Calculated properties

B1 CaS; r²SCAN; average sound velocity vm 4.50 km s⁻¹; maximum sound velocity over all directions 7.26 km s⁻¹; minimum acoustic velocity v_min over all propagation directions 3.74 km s⁻¹; Zac (polycrystalline) 17.6 MRayl; amorphous limit of the lattice thermal conductivity at room temperature from the Cahill model 0.89 W/(m·K)
Ba3NPo (space group Pm-3m); r²SCAN+rVV10 (remark: metallic, and in good metals electrons carry most of the heat); average sound velocity vm 2.08 km s⁻¹; maximum sound velocity over all directions 3.40 km s⁻¹; minimum acoustic velocity v_min over all propagation directions 1.75 km s⁻¹; Zac (polycrystalline) 20.5 MRayl; amorphous limit of the lattice thermal conductivity at room temperature from the Cahill model 0.37 W/(m·K)
LaYCu4 (space group P6/mmm); r²SCAN (remark: metallic, and in good metals electrons carry most of the heat); average sound velocity vm 1.81 km s⁻¹; maximum sound velocity over all directions 4.20 km s⁻¹; minimum acoustic velocity v_min over all propagation directions 1.51 km s⁻¹; Zac (polycrystalline) 26.8 MRayl; amorphous limit of the lattice thermal conductivity at room temperature from the Cahill model 0.52 W/(m·K)